DFT results

r²SCAN gives LaFeC<sub>2</sub> (Cc, monoclinic) a field gradient Vzz (La) of 3.85 ×10²¹ V/m², a field gradient's asymmetry (La) of 0.83, a quadrupole coupling size (La) of 19.2 MHz, a highest NQR line (La) of 3.81 MHz, a field gradient Vzz (Fe) of 8.70 ×10²¹ V/m² and a field gradient's asymmetry (Fe) of 0.74.
r²SCAN gives SrCaAu<sub>4</sub> (P6/mmm, hexagonal) a formation energy of -0.77 eV per atom.